Simulation summary

| Crystal | Case | Method | Remark | Orders of magnitude in uptake-rate ratio, TiN(100) over SiO2, at 150 °C | Orders of magnitude in uptake-rate ratio, TiN(100) over SiO2, at 250 °C | Orders of magnitude in uptake-rate ratio, TiN(100) over SiO2, at 350 °C |
|---|---|---|---|---|---|---|
| bare TiN(100) versus amorphous SiO2 with 4.1 OH per nm² | initial uptake of tricarbonyl(trimethylenemethane)ruthenium after the inhibitor benzotriazole (100 Pa; a full layer wherever it stays), precursor at 10 Pa | transition-state theory on optB88-vdW//r2SCAN+rVV10 (no better than guessing on published processes) | r2SCAN+rVV10 missed its lab check on sticking probabilities; first steps on ideal surfaces, not a film's selectivity; one patch of a glass that a learned potential made; the reference surface relaxed to a lower form; the slab has a lower form; this approach missed its lab check on selectivity; uptake on SiO2 is rough; uptake on TiN(100) is rough | -69.8 | -53.9 | -45.3 |